First-principles data

formula, space group, system, method, remark, result
HgSbSeS2, -, "atomically thin sheet, under an in-plane biaxial strain of +1.6%", PBEsol, -, ionisation energy 5.9 eV
TiZr2Hf2N5, "R-3m, no. 166", -, PBEsol, "doubtful: the k-mesh, or the interpolation on it, may be too coarse", average DOS within approximately ±0.2 eV of the Fermi level 0.354 states/eV per atom